First-principles data

Q: What does HSE06 give for a W substitutional on In adjacent to the O self-interstitial (W_In–O_i) in IGZO (space group P2/m) (cation-ordered structure, lowest-energy configuration for each charge state) (remark: not checked against measurements)?
A: The lowest principal value of the elastic dipole (positive if it expands the crystal) (charge +3, Fermi level at the valence band top) is -0.3 eV, the middle principal value of the elastic dipole (positive if it expands the crystal) (charge +3, Fermi level at the valence band top) is 11.9 eV and the highest principal value of the elastic dipole (positive if it expands the crystal) (charge +3, Fermi level at the valence band top) is 28.8 eV.